Formula, Case, Theory, Remark, XPS chemical shift ΔEb of the Ga 2p level relative to its mean in the defect-free film [eV]
a-InGaZnO4 cooled at a rate of 270 × 10¹² K/s, "Ga atom (neighbours O at 1.88, 1.94, 2.02 and 2.05 Å; H at 1.59 Å; nearest metal Ga at 3.02 Å; 1.59 Å from the defect) at an O vacancy holding one H (charge -1; as H on metal; the missing O was bonded to 2 In and 2 Ga; nearest metals Ga at 1.8 Å, Ga at 2.3 Å, In at 2.5 Å, Zn at 3.4 Å and In at 3.5 Å)", r²SCAN ΔSCF, "not checked against measurements; a learned potential made the glass; the structure isn't a minimum in HSE06; it may ionize in a larger cell; metals trap two of the electrons, and in HSE06 such forms are almost never as stable as charge +1; includes a lasting rearrangement of the glass; without the cell's charged background, about 0.2 eV higher per unit of positive charge", -0.14